First-principles data

compound  symmetry  case  method  remark  result
N2H4 adsorbed on Ru(0001) precovered with 3.1 Me-amd per nm²  -  1.59 nm² cell, Me-amd: N,N'-dimethylacetamidinate  RPBE//rev-vdW-DF2  the same calculation in rev-vdW-DF2 missed its lab check on clean surfaces  adsorption energy E_ads (negative = bound) 0.62 eV
bare hexagonal La2O3(0001)  -  O atom (in OH; bonded to H, and to 3 La of the surface; donating an H bond to O) of reacted H2O2 (split into 2 × OH (on La)), coverage 0.83 per nm²  r2SCAN ΔSCF on r2SCAN+rVV10 geometries  its lab check passed, but had no case like this; the substrate's O line converged slowly; other products may be lower; a little less sure, as it converged slowly  ΔBE(O 1s) vs. the substrate peak 1.99 eV; final-state term of ΔEB(O 1s) relative to the substrate peak 1.07 eV
one-third dissociated H2S monolayer on zinc-blende ZnS(110) (one molecule per surface Zn, fragments SH and H)  -  band of the antisymmetric deformation of CH3 bonded to Si (6 modes per cell) at the reacting site after the step S-H* + SiMe3(NMe2) → S-SiMe3* + HNMe2, 1.2 nm² per periodic cell  rev-vdW-DF2  the product may have lower forms  intensity-weighted mean harmonic frequency 1400 cm-1
SiO2(101) (α-cristobalite, 4.9 single silanols/nm²)  -  band of the Hf-Cl stretch of Cl bonded to Hf (mixed with the skeletal bend at Ge bonded to four O; the lower in wavenumber of 2 such; one mode per cell) at the reacting site after the step Ge-O-H* + HfCl4 → Ge-O-HfCl3* + HCl (earlier: GeCl4 binds at O-H and loses Cl as HCl, then H2O replaces the grafted group's Cl with OH, releasing HCl (three times)), 1.6 nm² per periodic cell  r2SCAN+rVV10  such values missed their lab check in r2SCAN+rVV10; the product may have lower forms; less sure, as it couples to atoms that were held  ν̃_harm 313 cm-1; harmonic wavenumber with deuterium substituted for hydrogen 309 cm-1
reaction Rh(acac)(cod)* → Rh(cyclo[CCH2CH2CHCHCH2CH2CH])(acac)* + H* on Rh(211) precovered with 5.6 CH3 per nm²  -  1.78 nm² cell, acac: acetylacetonate, cod: 1,5-cyclooctadiene  harmonic transition-state theory on optB88-vdW//rev-vdW-DF2  the same calculation in rev-vdW-DF2 missed its lab check on clean surfaces' barriers; may be too fast, as any rise to the separated fragments isn't counted  log10 of the forward rate coefficient in s⁻¹ at 200 °C 9.3; log10 of the forward rate coefficient in s⁻¹ at 300 °C 9.9; log10 of the forward rate coefficient in s⁻¹ at 400 °C 10.3; log10 γ (reaction probability per gas-phase collision with the surface, no blocking by the layer, 300 °C) -0.3
a-In–Ga–Zn–O with cation ratio In:Ga:Zn = 1:1:2  -  In atom (bonded to 6 O at 2.13 to 2.29 Å), quenched, defect-free, sample ID 8  r²SCAN  such values missed their lab check, which had only other elements; a learned potential made the glass  C_Q(¹¹⁵In) 139 MHz; ηQ 0.67
wurtzite AlN  P6_3mc  Au incorporated on the Al sublattice, charge 0, spin 1, about C1 symmetry, nucleus: Al with 4 N at 1.87 to 1.89 Å, 3.22 Å from the atom with the most spin  r2SCAN on HSE06 geometries  -  aluminum-27 nuclear quadrupole coupling eQV_zz/h -2.58 MHz; spin-up minus spin-down electron count in the atom's Voronoi cell 0.004 electrons
gas-phase oxidative addition Rh(hfac)(CO) + N2H4 → Rh(hfac)(NH2)2(CO)  -  hfac: hexafluoroacetylacetonate  ωB97M-V//ωB97X-D3(BJ)  this method missed its lab check on activation energies; spin-contaminated  H(TS) − H(separated reactants) at 298 K on the singlet (S = 0) surface 35.5 kJ mol⁻¹
bare Ir(111)  -  O atom (bonded to C; one of 3 alike) of intact adsorbed Co(CO)3(NO), coverage 0.98 per nm²  PBEsol ΔSCF on r2SCAN+rVV10 geometries  not checked against measurements; at best metastable, as a reacted form is lower  O 1s binding energy shift relative to O bonded to C in gas-phase Co(CO)3(NO) (work function of the adsorbate-free surface added) -3.09 eV
clean (111) surface of Pd  -  reaction CoCp(CO)2 → Co(C5H5)(CO)* + CO* (dissociative adsorption), in-plane supercell area 1.05 nm²  transition-state theory on RPBE//r2SCAN+rVV10  r2SCAN+rVV10 missed its lab check on barriers; its electronic state is in doubt  log10(k/s⁻¹) from the adsorbed state at 100 °C 8.9; log10(k/s⁻¹) from the adsorbed state at 200 °C 9.8; log10(k/s⁻¹) from the adsorbed state at 300 °C 10.4; log10(k/s⁻¹) from the adsorbed state at 400 °C 10.7
(111) face of bare gold  -  ordered monolayer of the phosphonic acid C6H6F9O3P (R-PO(OH)2 → RPO3H* + ½ H2, R = 1H,1H,2H,2H-perfluorohexyl), Γ = 2.75 molecules nm⁻², 1/cell  r2SCAN+rVV10 on rev-vdW-DF2 geometries  this kind of calculation missed its lab check; such changes were mostly too negative; without the herringbone reconstruction  work-function modification Δϕ due to the coating 0.87 eV
baddeleyite-type HfO2  -  O-W pair (O_i–W_Hf), charge +1, spin 1/2, about C1 symmetry, nucleus: Hf with 8 O at 2.02 to 2.48 Å, 2.17 Å from the atom with the most spin  DD-PBE0 on HSE06 geometries  this charge is never the stable one; the isotropic part lacks core polarization  A_iso(¹⁷⁷Hf) -20.2 MHz; dipolar ¹⁷⁷Hf hyperfine coupling constant T (A∥ = a_iso + 2T) -0.67 MHz